DFT (r2SCAN) run on ZrMnP [Pnma], (001) surface, ending in Zr over P finished: γ_surf = 2.11 J m-2
r2SCAN+rVV10 run on monoclinic CsSbS2 [P2_1/c], (100) surface, outermost layer Sb, subsurface S finished: γ_surf = 0.18 J m-2
DFT (r2SCAN) run on tetragonal Ce2O2Te (cerium oxytelluride) [I4/mmm], (103) surface, outermost layer O, subsurface Ce finished: γ_surf = 0.68 J m-2
DFT (r2SCAN) run on trigonal Sr3Ga3Ge2NbO14 [P321], (10-10) surface, outermost layer O, subsurface Sr finished: γ_surf = 0.98 J m-2
DFT (r2SCAN) run on orthorhombic barium aluminum silicide (Ba3Al2Si2) [Immm], (013) surface, outermost layer Ba, subsurface Al finished: γ_surf = 0.72 J m-2
DFT (r2SCAN) run on WAl12 [Im-3], (110) surface, ending in half a plane of Al over 2 Al and 2 Al finished: γ_surf = 1.18 J m-2
DFT (r2SCAN) run on tetragonal intermetallic MnIr4 [I4/m], (121) surface, outermost layer MnIr4, subsurface MnIr4 finished: γ_surf = 2.31 J m-2
r2SCAN+rVV10 run on monoclinic NaBr·2H2O [P2_1/c], (010) surface, outermost layer H, subsurface O finished: γ_surf = 0.29 J m-2
r2SCAN+rVV10 run on triclinic thallium niobium sulfide (Tl4Nb2S11) [P-1], (001) surface, outermost layer Tl, subsurface S finished: γ_surf = 0.27 J m-2
DFT (r2SCAN) run on rock-salt NaCl [Fm-3m], (210) surface, ending in half a plane of NaCl over NaCl finished: γ_surf = 0.33 J m-2; vs lab value: NaCl (Fm-3m): surface energy = 0.3 J/m² (single crystal)
r2SCAN+rVV10 run on triclinic C9H7BrCuN3O2 [P-1], (103) surface, outermost layer 2 H, subsurface CuH finished: γ_surf = 0.17 J m-2
DFT (r2SCAN) run on orthorhombic lanthanum gallium oxide (La3GaO6) [Cmc2_1], (010) surface, outermost layer 2 O, subsurface O finished: γ_surf = 1.32 J m-2